KBaBi2O6 (Fm-3m)
functional: DFT (r2SCAN)
minimum plasma frequency over polarization directions: 3.97 eV
second-largest principal plasma energy ħω_p as a fraction of the largest: 1
flat-surface solar absorptance: 56 %
light transmittance τ_v of a layer of thickness 10 nm under daylight illumination: 84 %
plasmonic FOM (−Re ε/Im ε) at 633 nm: 0.00
reflectivity at 633 nm: 5 %

YAlO (P4/nmm)
functional: DFT (r2SCAN)
minimum plasma frequency over polarization directions: 0.74 eV
second-largest principal plasma energy ħω_p as a fraction of the largest: 1
flat-surface solar absorptance: 29 %
light transmittance τ_v of a layer of thickness 10 nm under daylight illumination: 78 %
plasmonic FOM (−Re ε/Im ε) at 633 nm: 3.39
reflectivity at 633 nm: 71 %

ZrNb3O8 (P-4m2)
functional: DFT (r2SCAN)
minimum plasma frequency over polarization directions: 0.12 eV
second-largest principal plasma energy ħω_p as a fraction of the largest: 1
flat-surface solar absorptance: 52 %
light transmittance τ_v of a layer of thickness 10 nm under daylight illumination: 81 %
plasmonic FOM (−Re ε/Im ε) at 633 nm: 0.00
reflectivity at 633 nm: 49 %

half-Heusler MgAuSn
functional: DFT (r2SCAN)
minimum plasma frequency over polarization directions: 6.79 eV
second-largest principal plasma energy ħω_p as a fraction of the largest: 1
flat-surface solar absorptance: 34 %
light transmittance τ_v of a layer of thickness 10 nm under daylight illumination: 69 %
plasmonic FOM (−Re ε/Im ε) at 633 nm: 1.38
reflectivity at 633 nm: 63 %

Ba2SrC6F5 (P3m1)
functional: DFT (r2SCAN)
minimum plasma frequency over polarization directions: 0.02 eV
second-largest principal plasma energy ħω_p as a fraction of the largest: 1
flat-surface solar absorptance: 57 %
light transmittance τ_v of a layer of thickness 10 nm under daylight illumination: 98 %
plasmonic FOM (−Re ε/Im ε) at 633 nm: 0.00
reflectivity at 633 nm: 53 %

3R-Ta2CS2 (R-3m)
functional: DFT (r2SCAN)
minimum plasma frequency over polarization directions: 1.71 eV
second-largest principal plasma energy ħω_p as a fraction of the largest: 1
flat-surface solar absorptance: 51 %
light transmittance τ_v of a layer of thickness 10 nm under daylight illumination: 57 %
plasmonic FOM (−Re ε/Im ε) at 633 nm: 0.00
reflectivity at 633 nm: 24 %

Cs14Rb4O7 (P-3), wavelength: 633, thickness: 10
functional: DFT (r2SCAN)
minimum plasma frequency over polarization directions: 0.42 eV
second-largest principal plasma energy ħω_p as a fraction of the largest: 1
photon-energy span of the optically clear window above the lowest-lying plasmon mode: 0.00 eV
reflectivity at 633 nm: 29 %
plasmonic FOM (−Re ε/Im ε) at 633 nm: 0.21
CIELAB lightness: 50

CsCu3SeS2 (P42/mmc)
functional: DFT (r2SCAN)
minimum plasma frequency over polarization directions: 2.57 eV
second-largest principal plasma energy ħω_p as a fraction of the largest: 0.91
flat-surface solar absorptance: 61 %
light transmittance τ_v of a layer of thickness 200 nm under daylight illumination: 15 %
plasmonic FOM (−Re ε/Im ε) at 555 nm: 0.00
reflectivity at 555 nm: 6 %

In6SnS8 (Fm-3m)
functional: r²SCAN+rVV10
minimum plasma frequency over polarization directions: 5.05 eV
second-largest principal plasma energy ħω_p as a fraction of the largest: 1
flat-surface solar absorptance: 42 %
light transmittance τ_v of a layer of thickness 10 nm under daylight illumination: 91 %
plasmonic FOM (−Re ε/Im ε) at 633 nm: 0.76
reflectivity at 633 nm: 39 %

C19H52Br (Pmm2)
functional: DFT (r2SCAN)
minimum plasma frequency over polarization directions: 0.00 eV
second-largest principal plasma energy ħω_p as a fraction of the largest: 0.39
flat-surface solar absorptance: 74 %
light transmittance τ_v of a layer of thickness 10 nm under daylight illumination: 99 %
plasmonic FOM (−Re ε/Im ε) at 633 nm: 0.00
reflectivity at 633 nm: 28 %

Y2Au6Cd (I4/mmm), wavelength: 633, thickness: 10
functional: DFT (r2SCAN)
minimum plasma frequency over polarization directions: 5.01 eV
second-largest principal plasma energy ħω_p as a fraction of the largest: 1
reflectivity at 633 nm: 65 %
plasmonic FOM (−Re ε/Im ε) at 633 nm: 0.65
CIELAB lightness: 82
red–green coordinate a*: 1

HgB4N4 (P-6m2)
functional: DFT (r2SCAN)
minimum plasma frequency over polarization directions: 0.14 eV
second-largest principal plasma energy ħω_p as a fraction of the largest: 1
flat-surface solar absorptance: 52 %
light transmittance τ_v of a layer of thickness 10 nm under daylight illumination: 89 %
plasmonic FOM (−Re ε/Im ε) at 633 nm: 1.45
reflectivity at 633 nm: 53 %

Rb3Cu5Se5 (C2221), wavelength: 2480, thickness: 10
functional: DFT-PBEsol
minimum plasma frequency over polarization directions: 0.13 eV
second-largest principal plasma energy ħω_p as a fraction of the largest: 0.95
photon-energy span of the optically clear window above the lowest-lying plasmon mode: 1.20 eV
reflectivity at 2480 nm: 55 %
plasmonic FOM (−Re ε/Im ε) at 2480 nm: 0.68
CIELAB lightness: 34

SrCaVMoO6 (P21), wavelength: 633, thickness: 10
functional: DFT (r2SCAN)
minimum plasma frequency over polarization directions: 0.19 eV
second-largest principal plasma energy ħω_p as a fraction of the largest: 0.88
photon-energy span of the optically clear window above the lowest-lying plasmon mode: 1.37 eV
reflectivity at 633 nm: 32 %
plasmonic FOM (−Re ε/Im ε) at 633 nm: 0.66
CIELAB lightness: 42

Ti8O5N3F8 (P4/mmm), wavelength: 555, thickness: 200
functional: DFT-PBEsol
minimum plasma frequency over polarization directions: 2.82 eV
second-largest principal plasma energy ħω_p as a fraction of the largest: 1
photon-energy span of the optically clear window above the lowest-lying plasmon mode: 0.00 eV
reflectivity at 555 nm: 12 %
plasmonic FOM (−Re ε/Im ε) at 555 nm: 0.00
CIELAB lightness: 42